a-SiO2 terminated by OH at an areal density of 4.1 nm⁻², band of the Si-O stretch of OH bonded to Si (mixed with the motion of the slab's own bonds; the lower in wavenumber of 2 such; 4 modes per cell) at the reacting site before the step O-H* + SiMe3(NMe2) → O-SiMe2(NMe2)* + CH4, 1.5 nm² surface cell by DFT (PBEsol) (remark: one small patch, and a learned potential made the glass) => mean length of the stretching bonds 1.632 Å